DFT results

Crystal	Space group	System	Theory	Remark	Result
diamond-cubic Ge	Fd-3m	interstitial F next to interstitial O, at the measured lattice, charge -1, atom: O with 2 Ge at 1.79 to 1.80 Å, part of the defect	r2SCAN	-	net Bader charge on O in the ground state -1.20 e
α-quartz silica	-	substitutional gold on the silicon site (Au_Si), charge -3	r2SCAN	-	Bader charge of one O atom 3.1 Å from the defect center -1.63 e; Bader charge of one O atom 3.3 Å from the defect center -1.62 e; Bader charge of one Si atom 3.3 Å from the defect center 3.17 e; Bader charge of one O atom 3.4 Å from the defect center -1.62 e; Bader charge of one O atom 3.7 Å from the defect center -1.62 e; average partial charge from Bader analysis of 2 silicon atoms 3.7 Å away from the defect center 3.21 e
bare (100) face of MgO	-	surface O atom (bonded to 5 Mg, and to Ga of the adsorbate; 0.2 Å above the adsorbate-free surface's top heavy atom) beside intact adsorbed GaMe3, coverage 0.71 per nm²	r2SCAN on r2SCAN+rVV10 geometries	-	net Bader charge of the oxygen atom in the ground state -1.60 e; q_Bader(O) with the core hole (hole charge included) -0.93 e
an extra O atom in amorphous WSi2	-	in one cell, at the highest saddle of the easiest endless path, with nearby atoms Si 1.76, Si 1.92, W 2.42, W 2.47, W 2.66 Å away	r2SCAN	a learned potential made the glass	atoms-in-molecules (AIM) net charge on the O atom -1.53 e; estimated partial volume per O atom 5.7 Å3; maximum host-atom displacement d_max (found for silicon) 0.29 Å